According to DFT (LDA), an antiparallel bilayer of ZrS2 on H-MoTe2 in AbA CbA stacking (sites labeled bottom to top, uppercase for anions and lowercase for cations, strained to the same lattice parameter) (remark: not checked against measurements; rough, as the gap is nearly or fully closed) has an energy relative to AbA BaC stacking of -34.84 meV per unit cell, an interlayer spacing between the facing atomic planes of 2.911 Å, an electrostatic potential step (vacuum above minus below) of -525.5 mV, an interlayer shear mode of rigid layers of 23.5 cm-1 and an interlayer breathing mode of rigid layers of 39.3 cm-1.